We ran HSE06 on an O vacancy (charge +1; the missing O was bonded to 2 In and 2 Zn; nearest metals In at 1.8 Å, In at 2.1 Å, Zn at 2.2 Å, Zn at 2.3 Å and Ga at 3.4 Å) in a-InGaZnO$_4$ at a low density of 5.24 g/cm³ (remark: not checked against measurements; a learned potential made the glass) and found that its energy relative to the average of the two neighboring charge states (positive if this form is never stable) is 0.61 eV.